Computed values

Y2Sc3Ni3 (Pbcm) | DFT-r2SCAN | V/N: 20.3 Å³ per atom
Sc₂Si (P4/mbm) | DFT-r2SCAN | heat of formation: -0.40 eV atom⁻¹
Y2Mg4C3Se (P2/c) | DFT-r2SCAN | net magnetic moment μ: 0.00 μB/atom
Sr3AuPO2 (P63/mmc) | DFT-r2SCAN | heat of formation: -1.96 eV atom⁻¹
YCo2GaO5 (P63/mmc) | DFT-r2SCAN | density ρ: 5.39 g/cm^3 | energy above the convex hull of competing phases: 85 meV atom⁻¹ | cohesion energy: 5.53 eV atom⁻¹
MgAu (P42/mmc) | DFT-r2SCAN | bulk modulus: 95 GPa
stannite HgCu₂SiTe₄ (I-42m) | r2SCANh | calculated E_gap: 0.83 eV
Zn₂RhCo₂ (I4/mmm) | optB86b-vdW | heat of formation: -0.14 eV atom⁻¹
PtNi₄Co (Cmmm), (131) surface plane | DFT-r2SCAN | WF: 4.95 eV
MoFeO₃ (R3c) | r2SCAN+U | maximum altermagnetic spin splitting: 0.22 eV | average altermagnetic spin splitting: 0.039 eV | energy gain of the most stable altermagnetic configuration over the lowest non-altermagnetic one: 0.1 meV per magnetic atom
cyclododecasulfur (S), (101) surface plane | r2SCAN+rVV10 | surface formation energy: 0.12 J/m^2
TiVN2 (R-3m), (10-17) surface | DFT-r2SCAN | WF: 3.25 eV
Sc₂LiO₃ (C2/m) | DFT-r2SCAN | net magnetic moment μ: 0.00 μB/atom
Sr2GaCrPO3 (P4/nmm), double counting: following, bands: r2scan, kelvin: 600 | r2SCAN+DMFT at 600 K | magnetic-ion character at the poorer band edge in DMFT, set to 0 if gapless or if a wide band determines the gap: 0.00 %
AlAsO₄ (P-42₁m) | DFT-HSE06 | B (HSE06): 241 GPa | shear modulus (HSE06): 160 GPa | modulus of elasticity (HSE06): 394 GPa; vs measured: AlAsO4 (trigonal, P3121): bulk modulus = 36 GPa
Ti3NbFe8Sn4 (Pm-3m), double counting: fixed, bands: r2scan, kelvin: 600 | r2SCAN+DMFT at 600 K with a fixed double counting, paramagnetic | DMFT gap in the paramagnetic phase: 0.0 eV | largest persistent on-site moment along one axis in the paramagnetic DMFT solution: 0.44 μ_B | largest unscreened (instantaneous) local moment along one axis within DMFT: 1.73 μ_B
Hg4SiO4 (C2/c) | r2SCAN+rVV10 | net magnetic moment μ: 0.00 μB/atom
Ba₄IrO₈ (P3₁21) | DFT-r2SCAN | energy gain ΔE of the spin-spiral (SS) state vs. the lowest collinear state: 1.7 meV per magnetic atom | magnitude of the spin-spiral wave vector q: 408 ° per nm | modulation period of the spiral spin structure: 9 Å | deviation from collinearity of the nearest mutually rotated spins in the spin spiral: 60 °
Co4CuC4 (R3m) | DFT-r2SCAN (remark: the magnetic order is undecided) | maximum magnetic moment on an individual atom: 1.92 μ_B | magnetization: 0.87 T | modulus of the electron spin polarization P(E_F): 47 % | energetic preference for ferromagnetism over the lowest-lying alternative ordering: 0.0 meV per magnetic atom
SnHfOs₂ (Fm-3m) | r2SCAN+rVV10 | shear modulus: 133 GPa | tensile modulus: 339 GPa
ScMgSbO₅ (Cc) | r2SCAN+rVV10 | V/N: 11.5 Å³ per atom
SnTi₂S₆ (P-31m) | DFT-HSE06 | calculated E_g^dir: 1.19 eV | calculated E_g^SOC: 0.69 eV
Rb₁₂GaGe₄NbS₁₈ (Cm) | DFT-HSE06 | calculated E_gap: 1.48 eV
K₅RbSi₆B₁₈ (P3m1), (01-13) surface plane | DFT-r2SCAN (remark: may be polar) | surface formation energy: 1.41 J/m^2